Crystal, Symmetry, Functional, Remark, Magnetization M [μB/atom]
Cl2 Cs1 I1, P63/mmc, HSE06+D3, -, 0.00
Ge1 Si2, P-3m1, r²SCAN+rVV10, -, 0.00
ordered IrGe0.5Si0.5P, Pm, HSE, -, 0.00
Na1 O2 Ru1, Fd-3m, SCAN, -, 0.25
C1 N2 Zn1, P42/mmc, r²SCAN+rVV10, -, 0.00
Ag1 Na2 P1 S4, P21, r²SCAN, -, 0.00
CuAsTe2, Pnma, HSE06+D3, -, 0.00
LiGa2Al4SnAs7, P3m1, r²SCAN, -, 0.00
Ag1 O1, C2/m, r²SCAN, -, 0.00
Ba1 Mn1 O3, Pnma, HSE, -, 0.00
SnC2NH8I3, P1, optB86b-vdW, -, 0.00
B8 Sc3 V1, P6/mmm, r²SCAN, the magnetic order is undecided, 0.00
Bi8 Sb1, P-3m1, r²SCAN+rVV10, -, 0.00
MgZn(CN2)2, I-42d, r²SCAN+rVV10, -, 0.00
Br3 Cl16 Na1 Rb4 Sn8 Te1, P1, HSEsol, -, 0.00
Ga1 K1 O7 V2, P21/c, r²SCAN+U, -, 0.00